Calculated properties

1. amorphous InGaZnO4 of low density (5.53 g/cm³), O atom (bonded to 1 In, 1 Ga and 1 Zn at 1.89 to 2.14 Å), defect-free, quenched sample 7: HSE06 on r²SCAN geometries (remark: such values missed their lab check; a learned potential made the glass) NQCC C_Q for ¹⁷O 4.68 MHz